First-principles data

Task: estimate the DFT-r2SCAN result for In2O3 in the Ia-3 structure with 3.12% substitution of In by Ti (9.5×10²⁰ cm⁻³) (periodic array of neutral dopants, site beside 6 O, at the undoped r2SCAN lattice, site symmetry 2) (remark: not checked against measurements; another form is close in energy, and other methods may prefer it).
Answer: lattice strain Δa/a0 normalised by the number of dopant atoms per unit volume -0.83 Å3 and calculated energy gap change attributable purely to doping-induced lattice strain 0.014 eV